Simulation summary

Calculations on Sc on Al's site next to a vacancy of N in wurtzite AlN (P63mc) (charge 0, spin 1/2, about Cs symmetry, nucleus: N with 4 Al at 1.88 to 1.90 Å, 4.23 Å from the atom with the most spin, mean of 2 alike) with HSE06 yield a principal ¹⁴N hyperfine value (smallest in size) of 2.76 MHz, a principal ¹⁴N hyperfine value (middle in size) of 2.86 MHz, a principal ¹⁴N hyperfine value (largest in size) of 4.33 MHz and a core-polarization part of the isotropic ¹⁴N hyperfine coupling of -0.32 MHz.
Calculations on a surface Si atom (bonded to 3 Si, and to In of the adsorbate; 1.1 Å below the adsorbate-free surface's top heavy atom) beside reacted InMe3 (split into CH3In (on Si) and 2 × CH3 (on Si)) on clean silicon (111) surface with its 2×2 adatom–rest-atom reconstruction (coverage 0.65 per nm²) with r2SCAN ΔSCF on r2SCAN+rVV10 geometries (remark: its lab check passed, but had no case like this; the real surface's full reconstruction is left out; other products may be lower) yield a core-level Si 2p3/2 binding energy (from the vacuum level of the adsorbate-free surface, calibrated to one measured line) of 103.55 eV, a core-level Si 2p3/2 binding-energy shift (relative to the substrate's own line) of -0.52 eV, an initial-state part of the Si 2p3/2 shift (relative to the substrate's own line) of -0.45 eV and a final-state (screening) part of the Si 2p3/2 shift (relative to the substrate's own line) of -0.07 eV.
Calculations on the reaction 1/2 I2(g) → I(surface) on Rh(100) surface carrying 7.0 adsorbed iodine atoms per nm², with no termination before adsorption (1.15 nm² cell) with r2SCAN+rVV10 (remark: this method missed its lab check; its electronic state is in doubt; r2SCAN+rVV10's magnetism here may be an artefact) yield a mean reaction energy (from zero up to this coverage) of -2.40 eV and a mean reaction energy (from 3.5 per nm² up to this coverage) of -1.79 eV.
Calculations on an In atom (bonded to 4 O; to 5 O without the defect; 2.53 Å from the defect) at an O vacancy (charge 0; the missing O was bonded to 2 In and 1 Ga; nearest metals In at 1.8 Å, Ga at 1.8 Å, In at 2.5 Å, Ga at 3.6 Å and Ga at 3.6 Å) in amorphous In-Ga-O with In:Ga = 1:2 with r2SCAN (remark: such values missed their lab check, which had only other elements; a learned potential made the glass) yield a quadrupole coupling C_Q of ¹¹⁵In of -335 MHz and a field-gradient asymmetry η of 0.79.
Calculations on vacancy-mediated migration of Mn in intermetallic NbAl3 (I4/mmm) (on Al's site, paired with a vacancy of Al, rich limits set by the pure elements or spontaneous vacancies, ignoring other compounds) with optB86b-vdW on r2SCAN geometries (remark: the same calculation in r2SCAN missed its lab check; diffusion in real samples may be far faster) yield an activation energy of diffusion with equilibrium vacancies (Nb-rich) of 2.87 eV and an activation energy of diffusion with equilibrium vacancies (Al-rich) of 3.43 eV.
Calculations on the removal of one surface atom as GeCl(g) on Ge(100) 2×1 with both atoms of every dimer bearing one H, and Cl in place of 0.8 H per nm² (1.28 nm² cell) with rev-vdW-DF2//r2SCAN+rVV10 (remark: not checked against measurements; an upper bound) yield a removal energy (at the easiest site found, with any ligands taken from the surface) of 4.39 eV.
Calculations on the reaction O-SiH2Cl* + H2O → O-SiH2(OH)* + HCl (co-reactant's ligand exchange; following O-H* + SiH2Cl2 → O-SiH2Cl* + HCl; the grafted Si is bonded to one O of the surface) on OH-covered a-InGaZnO4 with 6.9 OH nm⁻² (1.16 nm² cell) with ωB97M-V//r2SCAN+rVV10 (remark: not checked against measurements; one patch of a glass that a learned potential made; other bonds change too) yield a reaction energy (from the separated reactants to the separated products) of 0.00 eV, a reaction energy (from the separated reactants to the adsorbed products, before desorption) of -0.20 eV and a desorption energy of the gaseous product of 0.21 eV.
With B3LYP-D4/C-PCM, we obtain for the intermediate in the aqueous cleavage of the Si-H bond of Si(GeH3)3-H (a cluster model of SiGe) by OH⁻ with N(CH3)4⁺ (3 further explicit waters, etchant at 1 mol/L, its parts already together, associative path; at this point: adduct) a Si-H distance (bond to the leaving group) of 1.477 Å, a Si-O distance (new bond) of 1.785 Å and an angle between the new bond and the bond to the leaving group of 92 degrees.
With RPBE, we obtain for Si diffusion along the coincidence-site-lattice interface between Cu(111) and β-Si3N4(0001) (matched at 9:1 surface cells, rotated by 0°, Si3N4 strained by -0.3% and -0.3%) (remark: the same calculation in r2SCAN missed its lab check; an idealized interface) a migration barrier of the pair of substitutional Si and a vacancy on Cu sites (along [-101]) of 1.37 eV and a migration barrier of the pair of substitutional Si and a vacancy on Cu sites (along [1-21]) of 1.37 eV.
With r2SCAN on r2SCAN+rVV10 geometries, we obtain for a free-standing (001) slab of polar orthorhombic (Pca21) ZrO2 with 6 cation layers (polar axis c, with 2 NH3 taken up on each face per 27 Å² cell, faces named by its polarization as cut) (remark: not checked against measurements; the film left that phase as it relaxed, and what it became depends on the search) an excess energy per surface area (mean of both faces, relative to the crystal and free NH3 at 0 K) of 0.484 J/m² and an energy relative to the bulk monoclinic (P21/c) phase and free NH3 at 0 K of 184.4 meV per cation.
Calculations on the aqueous cleavage of the Ge-Ge bond of Ge(OGeH3)3-GeH3 (a cluster model of germanium under its native oxide) by F⁻ (3 further explicit waters, etchant at 1 mol/L, associative path) with r2SCAN-D4/SMD//B3LYP-D4 (remark: this method missed its lab check; the change with temperature is unreliable; rough, as its top isn't a saddle; ωB97M-V's barriers for Ge and SiGe are far above those from measured etch rates) yield a log10 of the Eyring rate per bond in s⁻¹ (80 °C, 1 mol/L of etchant) of -8.5.
Calculations on initially bare NiSi(010), in the setting Pnma, whose b is the shortest axis, after adsorbing 7.1 S per nm² (1.13 nm² cell) with r2SCAN+rVV10 (remark: a rebuilt layer, which a real surface needn't reach; the starting surface has a lower form) yield a mean Bader charge before the modification (surface Ni bonded to 1 S of the added atoms) of -0.41 e, a mean Bader charge after the modification (surface Ni bonded to 1 S of the added atoms) of -0.20 e, a mean length of the intact back bonds to Si before the modification (surface Ni bonded to 1 S of the added atoms) of 2.295 Å and a mean length of the intact back bonds to Si after the modification (surface Ni bonded to 1 S of the added atoms) of 2.350 Å.
With r2SCAN+rVV10, we obtain for the reaction Mg-O + NH3 → Mg-NH2 + H-O of one molecule with one Mg-O bond in amorphous MgSiO3 network (at one 1.97 Å bond picked for a low transition state, with the attacked Mg bonded to 4 O, and the leaving O to 1 Si and 2 Mg at angles of 91° and 141° to the bond) (remark: not checked against measurements; a learned potential made the glass; other bonds change too; the search is unsure in glasses with a metal) an energy of the molecule beside the bond before it reacts (relative to the free gas and the empty glass) of -0.98 eV.
Calculations on the reaction O-AlMe2* + O3 → O-AlMe(CH2-OOOH)* (oxidant's insertion; following O-H* + AlMe3 → O-AlMe2* + CH4; the grafted Al is bonded to one O and one OH of the surface) on hydroxylated α-Al2O3(0001), with 15.3 bridging OH per nm² (1.37 nm² cell) with rev-vdW-DF2//r2SCAN+rVV10 (remark: not checked against measurements; a higher saddle may lie on the way; one determinant describes ozone poorly) yield a transition-state energy (relative to the separated reactants) of 0.23 eV.
Calculations on a Zn atom (bonded to 4 O; 3.58 Å from the defect) at an O vacancy holding one H (charge +1; as H on metal; the missing O was bonded to 1 In, 1 Ga and 1 Zn; nearest metals Ga at 1.9 Å, In at 2.1 Å, Zn at 2.2 Å, Ga at 3.5 Å and Zn at 3.6 Å) in non-crystalline In–Ga–Zn oxide with [In]:[Ga]:[Zn] = 1:4:1 with LAK on r2SCAN geometries (remark: such values missed their lab check; a learned potential made the glass; the sign means little, as η is near 1) yield a quadrupole coupling C_Q of ⁶⁷Zn of -22.0 MHz.
With r2SCAN+rVV10, we obtain for WF6 adsorbate on an InP(100)-(2×2) slab ending in P dimers that each hold one H atom (coverage 0.72 per nm², intact) a shortest bond from adsorbate W to surface P of 2.66 Å and a largest change in W-F bond length on adsorption of 0.099 Å.
Calculations on the reaction Si3H8* → SiH3SiH2SiH2* + H* on Co/Si-terminated CoSi(100) precovered with 4.3 PF3 per nm² (1.17 nm² cell) with RPBE//rev-vdW-DF2 (remark: the clean surface's value is doubtful) yield an energy of the transition state less that on the clean surface, both relative to the gas of 2.20 eV.
Calculations on C at the Si position complexed with Ge at the Si position in beta-Si3N4 (net spin 0 μB at charge -2 and 1 μB at charge -3, in a metastable form at charge -2) with DD-r2SCAN (remark: one charge is never the lowest (negative U); such values missed their lab check) yield a vertical photoionization energy (electron release from charge -3) of 2.95 eV and a vertical emission energy if radiative (hole capture at charge -3) of 4.00 eV.
Calculations on a surface O atom (bonded to 3 La, and to Al of the adsorbate; 0.3 Å below the adsorbate-free surface's top heavy atom; one of 2 alike) beside the adsorbed product of the step O-H* + O-AlEt2* → (O)2AlEt* + C2H6 (earlier: AlEt3 monomer binds at O-H and loses Et as C2H6) on hydroxyl-covered hexagonal La2O3(0001) bearing 10.0 OH groups per square nanometer (coverage 0.83 per nm²) with r2SCAN ΔSCF on r2SCAN+rVV10 geometries (remark: its lab check passed, but had no case like this; one of several forms of this termination; the surface is metastable, as it has a lower form; the substrate's O line converged slowly; the product may have lower forms) yield an initial-state part of the O 1s shift (relative to the substrate's own line) of -0.10 eV.
Calculations on H at the S position in orthorhombic Sb2S3 (on the 4c site with 3 Sb neighbours at a mean 2.75 Å) with DD-RSH-CAM (remark: this method missed its lab check) yield a transition level above valence band (+1/-1) of 1.31 eV and a transition level below conduction band (+1/-1) of 0.50 eV.
Calculations on the aqueous Ge(OH)3-OGe(OH)3 + OH⁻ reaction (Ge–O cleavage, GeO2 cluster model) (6 further explicit waters, etchant at 1 mol/L, associative path) with r2SCAN-D4/SMD//B3LYP-D4 (remark: this method missed its lab check; the change with temperature is unreliable) yield a log10 of the Eyring rate per bond in s⁻¹ (80 °C, 1 mol/L of etchant) of 9.6.
With DD-r2SCAN, we obtain for Ti on Mg's site next to a vacancy of O in MgO (Fm-3m) (in its lowest form at each charge) (remark: the supercell may bias an open shell's anisotropy; not checked against measurements) a slope of the formation energy with tensile biaxial strain in the (001) plane (charge +1, Fermi level at the valence band top, minimum over orientations) of -80 meV/%, a slope of the formation energy with tensile biaxial strain in the (001) plane (charge +1, Fermi level at the valence band top, maximum over orientations) of -43 meV/%, a slope of the formation energy with tensile strain under uniaxial stress along [110] (charge +1, Fermi level at the valence band top, minimum over orientations) of -37 meV/% and a slope of the formation energy with tensile strain under uniaxial stress along [110] (charge +1, Fermi level at the valence band top, maximum over orientations) of -20 meV/%.
Calculations on a W interstitial defect in ruthenium silicide (RuSi) (Pm-3m) with RPBE on r2SCAN geometries (remark: not checked against measurements; it pushes an atom of Si off its site) yield a solution energy (against bulk W) of 7.59 eV.
With G0W0@ωB97X-D3(BJ)//ωB97X-D3(BJ), we obtain for gaseous MgCp(CF3) (name: (cyclopentadienyl)(trifluoromethyl)magnesium) (remark: not checked against measurements) a binding energy of occupied level 8 (counted from the highest, with levels of like energy grouped) of 15.7 eV, a binding energy of occupied level 9 (counted from the highest, with levels of like energy grouped) of 17.8 eV, a binding energy of occupied level 10 (counted from the highest, with levels of like energy grouped) of 18.0 eV, a binding energy of occupied level 11 (counted from the highest, with levels of like energy grouped) of 18.5 eV, a binding energy of occupied level 12 (counted from the highest, with levels of like energy grouped) of 18.6 eV and a binding energy of occupied level 13 (counted from the highest, with levels of like energy grouped) of 22.1 eV.
With HSE06, we obtain for N at the O position complexed with an O vacancy defect in cubic Y2O3 (Ia-3) (charge +2, spin 1/2, about C1 symmetry, nucleus: O with 4 Y at 2.16 to 2.35 Å, 3.13 Å from the atom with the most spin) an isotropic ¹⁷O hyperfine coupling a of -1.46 MHz, an axial ¹⁷O hyperfine coupling b (A∥ = a + 2b) of -1.73 MHz, a quadrupole coupling eQVzz/h of ¹⁷O of -1.03 MHz, a field-gradient asymmetry η of 0.57, a net spin on the atom (in its Voronoi cell) of 0.012 electrons and a net p spin on the atom (in its PAW sphere) of 0.007 electrons.
Calculations on the aqueous cleavage of the Ge-Ge bond of GeH2(GeH3)-GeH3 (a cluster model of germanium) by HF (1 further explicit water, etchant at 1 mol/L, direct path with no adduct) with PBE0-D3(BJ)/SMD//B3LYP-D4 (remark: this method missed its lab check) yield a Gibbs energy of the reactant complex relative to the separated reactants (25 °C) of 22.4 kJ/mol, a Gibbs energy of the transition state relative to the separated reactants (Ge-F forms, Ge-Ge breaks and H transfer, 25 °C) of 199.4 kJ/mol and a Gibbs energy of the product complex relative to the separated reactants (25 °C) of 40.1 kJ/mol.
With r2SCAN+rVV10, we obtain for SiH2I2 on Cl-terminated Si0.5Ge0.5(100)-(2×1), with one Cl per dimer atom (coverage 0.82 per nm², intact) (remark: not checked against measurements; one random arrangement of the alloy; at best metastable, as a reacted form is lower in r2SCAN+rVV10) an adsorption energy (negative if bound) of -0.33 eV.
With PW6B95-D3(BJ)//ωB97X-D3(BJ), we obtain for the gas-phase protolysis Sn(CH3)4 + CH3SH → Sn(CH3S)(CH3)3 + CH4 a reaction enthalpy at 298 K of -87.5 kJ/mol.
Calculations on (001)-oriented monoclinic P21/c ZrO2 between two Ta-ended TaN(111) electrodes, short-circuited (8 cation planes thick, clamped to the polar phase's lattice, twofold axis a along the polar phase's long axis, rock-salt TaN strained to fit the film, abrupt single-domain model) with PBEsol on r2SCAN+rVV10 geometries (remark: the same calculation in HSE06 missed its lab check; a band edge may be pinned at the Fermi level) yield an electron barrier (mean of both interfaces) of 0.21 eV and a hole barrier (mean of both interfaces) of 3.44 eV.
With r2SCAN + transition-state theory, we obtain for H interstitial in amorphous In-Mg-O (In:Mg = 5:1) (145-atom sample no. 1) (remark: a learned potential made the glass; the activation energy is too high, to judge by measurements on In-Ga-Zn oxides) a log10 of the defect's diffusivity in cm²/s (charge +1, at 100 °C) of -19.8, a log10 of the defect's diffusivity in cm²/s (charge +1, at 200 °C) of -16.1, a log10 of the defect's diffusivity in cm²/s (charge +1, at 300 °C) of -13.8 and a log10 of the defect's diffusivity in cm²/s (charge +1, at 400 °C) of -12.1.
With PBEsol on rescaled r2SCAN geometries, we obtain for cleavage through a sheet of Cd on Ir sites in the (111) plane of Ir (Fm-3m) (3.91 Cd per nm² or 1 per 4 primitive cells of the plane, neutral cell, cut between atomic planes 2.22 Å apart) (remark: not checked against measurements) a relaxed work of separation (both faces together) of 4.38 J/m².
Calculations on an O atom (bonded to 4 In; 2.99 Å from the defect) at an O vacancy (charge 0; the missing O was bonded to 4 In; nearest metals In at 1.8 Å, In at 2.0 Å, In at 2.4 Å, In at 2.7 Å and In at 3.9 Å) in non-crystalline In–Ga–Zn oxide with [In]:[Ga]:[Zn] = 10:1:1 with LAK on r2SCAN geometries (remark: such values missed their lab check; a learned potential made the glass) yield a quadrupole coupling C_Q of ¹⁷O of 1.57 MHz.